DFT results

sapphire (Al₂O₃), germanium-silicon pair (GeAl–SiAl), charge -1, spin 1/2, about C3 symmetry, nucleus: Al with 6 O at 1.81 to 1.99 Å, 4.09 Å from the atom with the most spin, mean of 3 alike / DD-PBE0 on HSE06 geometries (remark: this charge is never the stable one) / quadrupole coupling constant C_Q(²⁷Al): -4.81 MHz / Voronoi spin population of the atom: 0.001 electrons